Simulation summary

formula  system  method  remark  nuclear quadrupole coupling constant C_Q of ¹⁷O [MHz]
amorphous InGaZnO4 cooled from the melt at 270 K/ps  O atom (bonded to 2 In and 2 Ga at 1.90 to 2.30 Å), defect-free quenched configuration #1  r²SCAN with semicore states  such values missed their lab check; a learned potential made the glass  1.12